formula & symmetry & case & functional & remark & surface energy σ [J m-2] \\
\hline
La2Pd15Au2(21-31) & R-3m & - & DFT (r2SCAN) & - & 1.43 \\
Cu(CO)(PF6) & P213 & (311) surface plane & r2SCAN+U+rVV10 & perhaps lowered by a distortion & 0.14 \\
Pd5Cd2In2(109) & I4/mmm & - & DFT (r2SCAN) & - & 1.14 \\
TaMo3(112) & Immm & - & DFT (r2SCAN) & - & 3.04 \\
Cd2NiO4 & C2/m & (100) surface, no spin & r2SCAN+U & - & 1.13 \\
Pb2Re2O9(110) & I-4 & - & DFT (r2SCAN) & - & 0.08 \\
Hf3TiNi2 & Fd-3m & (111) surface, no spin & DFT (r2SCAN) & - & 2.15 \\
CsLiZn2Te3(112) & P42/mmc & - & r2SCAN+rVV10 & - & 0.26 \\
Fe2RuTe3Se3 & P212121 & (100) surface, no spin & r2SCAN+rVV10 & - & 1.10 \\
Ba3P & P63/mcm & (11-20) surface & r2SCAN+rVV10 & - & 0.29 \\
PtGe2(111) & Fm-3m & - & DFT (r2SCAN) & - & 0.66 \\
Zn4Sn3TaN8 & Cm & (62-3) surface & DFT (r2SCAN) & - & 0.93 \\
perovskite CaCoH3(110) & - & - & DFT (r2SCAN) & may be polar & 1.41 \\
CSe2(102) & I-42d & - & r2SCAN+rVV10 & - & 0.40 \\
Mg3CdS4 & Pm-3m & (110) surface & DFT (r2SCAN) & - & 0.66 \\
Ti2SiC(10-10) & P63/mmc & - & DFT (r2SCAN) & - & 1.93 \\